DFT results

Si2CGe (space group I-42d) by r2SCAN+D3(BJ) => B0 140 GPa
CdI2-type hafnium disulfide, Te substitutional on S, 1 in 18 by HSE06@PBE => calculated width of the largest electronic gap close to EF 1.658 eV, calculated E_gap (HOMO-LUMO) 1.658 eV; vs observed: undoped HfS2 (P-3m1): band gap = 1.9 eV
rhombohedral antimony(0001) surface (space group R-3m), 14.7 Å film by DFT (PBEsol) => average nearest-neighbor distance 2.925 Å, geometric slab thickness excluding atomic radii 12.63 Å, shortest nearest-neighbor distance 2.924 Å
Sc2GeHfO7 (space group Cm), (010) surface, 4.4 Å film by MACE-MPA-0 (machine-learned potential) => surface energy γ 1.2 J/m²
NaScZn4N4(100) surface (space group P2/m), 17.3 Å film by PBE0 => calculated electronic band gap 2.7 eV
ordered MoS0.5Se1.5 (space group P2/m), two-dimensional structure, 1 layer by HSE06@PBE (remark: doubtful) => E_vac − E_VBM 5.4 eV
NiAs-type PtBi (space group P63/mmc), (10-10) surface, 15.1 Å film by DFT (PBEsol) => electron work function 4.1 eV
MgZnSSe (space group Cm) by DFT (PBE) => cell length a 6.981 Å, b 4.030 Å, c-axis length 7.039 Å, crystal density 3.567 g/cm³, average nearest-neighbor distance 2.451 Å, Zn–neighbour distance averaged over the 4 closest atoms 2.444 Å
CrFeAs (space group P4/nmm) by DFT (PBEsol) (remark: doubtful) => E_f -0.1 eV atom⁻¹
NaLi3Ge8N12 (space group Cm) by DFT (PBE) => volume per atom 12 A^3/atom
CsLiTeO4 (space group I-4) by PBE+D3(BJ) (remark: doubtful: it includes the strain energy of another functional's geometry) => E_f -1.3 eV atom⁻¹
AlIn2GaO6 (space group R3) by DFT (r2SCAN) (remark: doubtful) => hole eff. mass (directional harmonic avg.) 1.892 m0
calcium disilicide (space group P4_332), neutral Si vacancy, 24-atom cell by PBE+D3 => calculated E_gap (HOMO-LUMO) 0.000 eV
Na2SeO3 (space group P321), neutral Na vacancy (site 2 of 3), 36-atom cell, from the pure elements by vdW-DF-C09 (remark: doubtful: it includes the strain energy of another functional's geometry) => formation energy 4.6 eV
Te6O11Br2 (space group Cmcm), neutral interstitial O, 38-atom cell by PBE+D3(BJ) => total spin moment ms of the cell 2 Bohr magnetons, highest spin moment of any atom 1.259 Bohr magnetons
Mg5ZnO6(010) surface (space group Cmmm), 12.7 Å film by PBE+D3(BJ) (remark: doubtful: it includes the strain energy of another functional's geometry) => surface energy γ 1.4 J/m²
SnPbSTe (space group Cm) by hybrid DFT (HSE06) => calculated electronic band gap 0.7 eV
CaC2-I (space group I4/mmm), (110) surface, 13.5 Å film by DFT (PBEsol) => conduction band minimum below the vacuum level 3.8 eV
Fe5PtNi4(110) surface (space group Pmmm), 8.4 Å film by AM05 (remark: doubtful: it includes the strain energy of another functional's geometry) => surface energy γ 2.6 J/m²
PtPd2Bi3 (space group R-3c) by rev-vdW-DF2 => density of electronic states g(E) within roughly 0.4 eV on either side of the Fermi level 0.502 states/eV per atom
Mo2S3Te (space group Cm), sheet, 2 layers by PBE+D3(BJ) (remark: doubtful) => E_vac − E_VBM 5.9 eV
ZrPtSe4 (space group P-3m1) by PBE+D3(BJ) => density of electronic states g(E) within roughly 0.4 eV on either side of the Fermi level 0.186 states/eV per atom
LaOBiS2, two-dimensional structure by DFT (PBE) => hole eff. mass (directional harmonic avg.) 0.113 m0
Hf2TiSi3C6 (space group Cm) by DFT (PBE) => volume per atom 13 A^3/atom